* non-crystalline In-Zn oxide of metal composition In:Zn = 2:1, O atom (neighbours In at 2.11 Å (which has 5 O), In at 2.16 Å (5 O), In at 2.19 Å (6 O), In at 2.31 Å (6 O); 2.42 Å from the defect) at an O vacancy (charge 0; the missing O was bonded to 4 In; nearest metals In at 2.0 Å, In at 2.0 Å, In at 2.5 Å, In at 2.6 Å and In at 3.3 Å), broadening width 1 eV, energies corrected to reproduce the experimental peak in ZnO: r2SCAN with a full core hole (remark: such values missed their lab check; a learned potential made the glass; it may ionize in a larger cell; includes a lasting rearrangement of the glass) onset of the O K-edge absorption (where the cross-section reaches 0.25 Mb) 531.35 eV, centroid of the O K-edge absorption (over 528 to 548 eV) 538.08 eV, peak energy of the O K-edge absorption (1st of 3 peaks) 533.2 eV, peak energy of the O K-edge absorption (2nd of 3 peaks) 537.3 eV, peak energy of the O K-edge absorption (3rd of 3 peaks) 539.5 eV
* iridium monosilicide (Pnma), MnP prototype, b < a < c setting, [010] tensile loading, other stresses relaxed to zero: r²SCAN transverse strain (along [100], at 1% tensile strain) -0.2 %, transverse strain (along [100], at 2.5% tensile strain) -0.5 %, transverse strain (along [100], at 5% tensile strain) -1.1 %, transverse strain (along [100], at 7.5% tensile strain) -1.6 %, transverse strain (along [100], at 10% tensile strain) -2.1 %, transverse strain (along [100], at 12.5% tensile strain) -2.5 %
* gaseous AlMe2(OMe), name: methoxodimethylaluminium: binary-encounter-Bethe (BEB) theory on G0W0 levels//ωB97X-D3(BJ) (remark: this method missed its lab check) peak total electron-impact ionization cross section 14.4 Å²
* hydroxylated ZnO(10-10) surface of wurtzite with 3.0 terminal OH, 3.0 bridging OH and 3.0 H2O molecules per nm², surface O atom (bonded to H and Zn, and to Sn of the adsorbate; donating an H bond to O; 0.1 Å below the adsorbate-free surface's top heavy atom; one of 2 alike) beside the adsorbed product of the step O-H* + Sn(NMe2)4 → O-Sn(NMe2)3* + HNMe2, adsorbed at an areal density of 0.75/nm²: r2SCAN ΔSCF on r2SCAN+rVV10 geometries (remark: its lab check passed, but had no case like this; the product may have lower forms) core-level O 1s binding energy (from the vacuum level of the adsorbate-free surface, calibrated to one measured line) 535.91 eV, core-level O 1s binding-energy shift (relative to the substrate's own line) 0.96 eV, initial-state part of the O 1s shift (relative to the substrate's own line) 0.18 eV, final-state (screening) part of the O 1s shift (relative to the substrate's own line) 0.78 eV
* diamond-cubic germanium, complex formed by Bi on a lattice site and S on a lattice site, ground-state structure at each charge state q: DD-r2SCAN lowest principal value of the elastic dipole (positive if it expands the crystal) (charge +1, Fermi level at the valence band top) 3.7 eV, middle principal value of the elastic dipole (positive if it expands the crystal) (charge +1, Fermi level at the valence band top) 3.7 eV, highest principal value of the elastic dipole (positive if it expands the crystal) (charge +1, Fermi level at the valence band top) 14.5 eV
* AlN(10-10), with one NH2 on each top Al and one H on each top N, band of the less bonded N-H stretch of hydrogen-bonded NH2 bonded to Al (one mode per cell) at the reacting site after the step N-H* + HfCl4 → N-HfCl3* + HCl, 0.9 nm² cell: r2SCAN+rVV10 (remark: the product may have lower forms) mean length of the stretching bonds 1.010 Å, hydrogen-bond length from H to N 2.60 Å
* ditantalum nitride (P-31m), Sc diffusing by the vacancy mechanism, substitutional on the Ta site, paired with V_Ta: RPBE on r2SCAN geometries (remark: not checked against measurements; activation energies built on it missed their lab check) migration barrier (within the (001) plane) 3.54 eV, upper bound on the migration barrier (in all three dimensions) 4.22 eV, top of the highest hop in which the guest moves (above the lowest guest-vacancy pair) 2.57 eV
* non-crystalline Ga-Zn oxide of metal composition Ga:Zn = 1:5, O atom (neighbours Ga at 1.82 Å (which has 4 O), Zn at 1.94 Å (4 O), Zn at 1.96 Å (4 O)), pristine, quenched model 7, 1 eV broadening, energies calibrated against the measured ZnO peak: LAK with a full core hole on r2SCAN geometries (remark: such values missed their lab check; a learned potential made the glass) onset of the O K-edge absorption (where the cross-section reaches 0.25 Mb) 532.05 eV, centroid of the O K-edge absorption (over 528 to 548 eV) 538.48 eV, peak energy of the O K-edge absorption (1st of 3 peaks) 534.1 eV, peak energy of the O K-edge absorption (2nd of 3 peaks) 536.6 eV, peak energy of the O K-edge absorption (3rd of 3 peaks) 546.0 eV